{"compound": "Ge", "system": "defect pair of H at an interstitial site and a Sn substitutional, at the measured lattice, charge 0, spin 1/2, about C3v symmetry, nucleus: Ge with 4 Ge at 2.45 Å, 6.26 Å from the atom with the most spin, mean of 3 alike", "method": "DD-PBE0 on HSE06 geometries", "remark": "this charge is never the stable one; sensitive to the k-mesh; the isotropic part lacks core polarization", "⁷³Ge isotropic HF parameter a [MHz]": -5.35, "anisotropic ⁷³Ge hyperfine coupling constant b (A∥ = a + 2b) [MHz]": -0.66}